Simulation summary

At the G0W0@ωB97X-D3(BJ)//ωB97X-D3(BJ) level, gaseous OsF4 (name: osmium tetrafluoride) (remark: not checked against measurements; a ground state's spin is unsure) shows a binding energy of occupied level 13 counted down from the HOMO, degenerate levels counted once of 17.6 eV, a binding energy of occupied level 14 counted down from the HOMO, degenerate levels counted once of 17.9 eV, a binding energy of occupied level 15 counted down from the HOMO, degenerate levels counted once of 18.4 eV, a binding energy of occupied level 16 counted down from the HOMO, degenerate levels counted once of 18.5 eV, a binding energy of occupied level 17 counted down from the HOMO, degenerate levels counted once of 18.9 eV and a binding energy of occupied level 18 counted down from the HOMO, degenerate levels counted once of 36.6 eV.
According to G0W0@ωB97X-D3(BJ)//ωB97X-D3(BJ), gaseous Si(GeH3)(NMe2)3 (name: tris(dimethylamino)(germyl)silane) (remark: not checked against measurements) has a binding energy of occupied level 13 counted down from the HOMO, degenerate levels counted once of 20.3 eV, a binding energy of occupied level 14 counted down from the HOMO, degenerate levels counted once of 21.1 eV, a binding energy of occupied level 15 counted down from the HOMO, degenerate levels counted once of 22.9 eV, a binding energy of occupied level 16 counted down from the HOMO, degenerate levels counted once of 27.4 eV and a binding energy of occupied level 17 counted down from the HOMO, degenerate levels counted once of 28.0 eV.